Computed values

We ran DD-RSH-CAM on Sn2SBr2 (#166) and found that its theoretical lowest direct band-gap energy E_dir is 1.362 eV.

We ran HSE on HfTiGe2O8 (#82) (under biaxial strain of -1.6% in the (001) plane) and found that its theoretical lowest direct band-gap energy E_dir is 4.495 eV and its median photon energy of the optical transitions is 9.880 eV.